Simulation summary

| formula | system | method | remark | result |
|---|---|---|---|---|
| amorphous InGaZnO4 (cooled at 3 K/ps) | O atom (neighbours In at 2.08 Å (which has 5 O), Zn at 2.10 Å (5 O), In at 2.13 Å (5 O); 2.58 Å from the defect) at an O vacancy (charge +1; the missing O was bonded to 2 In, 1 Ga and 1 Zn; nearest metals Zn at 1.8 Å, In at 2.0 Å, Ga at 2.1 Å, In at 3.1 Å and Ga at 3.6 Å) | LAK on r²SCAN geometries | a learned potential made the glass; it may ionize in a larger cell; this form is never the stable one in HSE06 | net s spin on the atom (in its PAW sphere) 0.004 electrons; net p spin on the atom (in its PAW sphere) 0.058 electrons |
| amorphous oxide with a metal composition of In:Ga:Zn = 2:1:1 | In atom (neighbours O at 2.16, 2.17, 2.20, 2.21, 2.28 and 2.29 Å; nearest metal Zn at 3.09 Å; 4.8 Å from the defect) at an O vacancy (charge +1; the missing O was bonded to 1 Ga and 2 Zn; nearest metals Ga at 1.8 Å, Zn at 2.0 Å, Zn at 2.8 Å, Zn at 3.0 Å and Zn at 3.3 Å) | LAK on r²SCAN geometries | a learned potential made the glass; this form is never the stable one in HSE06 | net s spin on the atom (in its PAW sphere) 0.001 electrons; net p spin on the atom (in its PAW sphere) 0.001 electrons; net d spin on the atom (in its PAW sphere) 0.001 electrons |
| amorphous oxide with a metal composition of In:Ga:Zn = 3:1:1 | Zn atom (neighbours O at 1.98, 1.98 and 2.00 Å; H at 1.82 Å; nearest metal In at 3.11 Å; 1.82 Å from the defect) at an O vacancy holding two H (charge +1; as two H on metals; the missing O was bonded to 1 In and 3 Zn; nearest metals Zn at 2.0 Å, Zn at 2.1 Å, In at 2.2 Å, Zn at 2.8 Å and Zn at 3.3 Å) | r²SCAN | a learned potential made the glass; the structure isn't a minimum in HSE06; this form is never the stable one in HSE06 | net s spin on the atom (in its PAW sphere) -0.004 electrons; net p spin on the atom (in its PAW sphere) 0.015 electrons; net d spin on the atom (in its PAW sphere) 0.032 electrons |
| amorphous ternary oxide containing gallium and zinc in a mole ratio of 1 to 5 | H atom (neighbours Zn at 1.60 Å (which has 3 O), Zn at 1.86 Å (4 O); nearest O at 2.54 and 2.59 Å) at an O vacancy holding one H (charge 0; as H on metal; the missing O was bonded to 4 Zn; nearest metals Zn at 1.9 Å, Zn at 1.9 Å, Zn at 1.9 Å, Zn at 2.7 Å and Zn at 2.9 Å) | r²SCAN | a learned potential made the glass; it may ionize in a larger cell; this form is never the stable one in HSE06 | net s spin on the atom (in its PAW sphere) 0.022 electrons |
| amorphous ternary oxide containing gallium and zinc in a mole ratio of 1 to 1 | Zn atom (neighbours O at 1.97, 2.00, 2.09, 2.10 and 2.12 Å; nearest metal Ga at 2.88 Å; 4.78 Å from the defect) at an O vacancy (charge +1; the missing O was bonded to 2 Ga and 1 Zn; nearest metals Ga at 1.9 Å, Zn at 2.2 Å, Ga at 2.9 Å, Ga at 3.0 Å and Ga at 3.6 Å) | HSE06 on r²SCAN geometries | a learned potential made the glass; this form is never the stable one in HSE06 | net s spin on the atom (in its PAW sphere) 0.002 electrons; net p spin on the atom (in its PAW sphere) 0.002 electrons; net d spin on the atom (in its PAW sphere) 0.005 electrons |
| glassy Ga₂O₃ | O atom (neighbours Ga at 1.90 Å (which has 4 O), Ga at 1.99 Å (4 O), Ga at 2.08 Å (6 O), Ga at 2.09 Å (5 O); 2.26 Å from the defect) at an O vacancy (charge +1; the missing O was bonded to 3 Ga; nearest metals Ga at 1.7 Å, Ga at 1.9 Å, Ga at 2.0 Å, Ga at 3.1 Å and Ga at 3.4 Å) | LAK on r²SCAN geometries | a learned potential made the glass; this form is never the stable one in HSE06 | net s spin on the atom (in its PAW sphere) 0.016 electrons; net p spin on the atom (in its PAW sphere) 0.097 electrons |
| amorphous ternary oxide containing gallium and zinc in a mole ratio of 5 to 1 | Ga atom (neighbours O at 1.87, 1.91, 1.96 and 2.02 Å; H at 1.75 Å; nearest metal Ga at 2.95 Å; 1.75 Å from the defect) at an O vacancy holding one H (charge 0; as H on metal; the missing O was bonded to 3 Ga; nearest metals Ga at 1.3 Å, Ga at 1.7 Å, Ga at 2.8 Å, Ga at 3.3 Å and Ga at 3.5 Å) | r²SCAN | a learned potential made the glass; this form is never the stable one in HSE06 | net s spin on the atom (in its PAW sphere) 0.041 electrons; net p spin on the atom (in its PAW sphere) 0.041 electrons; net d spin on the atom (in its PAW sphere) 0.010 electrons |
| amorphous oxide with a metal composition of In:Ga:Zn = 1:3:2 | O atom (neighbours Ga at 1.85 Å (which has 4 O), Ga at 1.88 Å (5 O), In at 2.18 Å (5 O); 2.32 Å from the defect) at interstitial H (charge 0; as H on metal; nearest metals In at 2.2 Å, Ga at 2.7 Å, Ga at 2.9 Å, Zn at 3.0 Å and Zn at 3.0 Å) | LAK on r²SCAN geometries | a learned potential made the glass; this form is never the stable one in HSE06 | net s spin on the atom (in its PAW sphere) 0.004 electrons; net p spin on the atom (in its PAW sphere) 0.078 electrons |
| amorphous oxide with a metal composition of In:Ga:Zn = 4:2:3 | H atom (neighbours Zn at 1.78 Å (which has 4 O); nearest O at 2.09 and 2.16 Å) with the most spin in its sphere at interstitial H (charge 0; as H on metal; nearest metals Zn at 1.8 Å, Ga at 2.6 Å, Zn at 2.8 Å, In at 2.8 Å and In at 3.1 Å) | LAK on r²SCAN geometries | a learned potential made the glass; the structure isn't a minimum in HSE06; this form is never the stable one in HSE06 | net s spin on the atom (in its PAW sphere) 0.261 electrons |
| amorphous oxide with a metal composition of In:Ga:Zn = 2:3:1 | O atom (neighbours Ga at 1.86 Å (which has 4 O), Ga at 1.91 Å (3 O), In at 2.13 Å (5 O); 2.87 Å from the defect) at an O vacancy (charge +1; the missing O was bonded to 2 Ga and 1 Zn; nearest metals Ga at 1.8 Å, Zn at 2.0 Å, In at 2.5 Å, Ga at 3.0 Å and Zn at 3.2 Å) | LAK on r²SCAN geometries | a learned potential made the glass; it may ionize in a larger cell; this form is never the stable one in HSE06 | net s spin on the atom (in its PAW sphere) 0.011 electrons; net p spin on the atom (in its PAW sphere) 0.048 electrons |
| amorphous ternary oxide containing indium and zinc in a mole ratio of 1 to 1 | Zn atom (neighbours O at 1.93, 1.95 and 2.06 Å; H at 1.71 Å; nearest metal Zn at 2.82 Å; 1.71 Å from the defect) at an O vacancy holding two H (charge +1; as two H on metals; the missing O was bonded to 2 In and 1 Zn; nearest metals Zn at 1.8 Å, In at 2.1 Å, In at 2.2 Å, In at 3.2 Å and In at 3.4 Å) | LAK on r²SCAN geometries | a learned potential made the glass; the structure isn't a minimum in HSE06; this form is never the stable one in HSE06 | net s spin on the atom (in its PAW sphere) 0.000 electrons; net p spin on the atom (in its PAW sphere) 0.021 electrons; net d spin on the atom (in its PAW sphere) 0.048 electrons |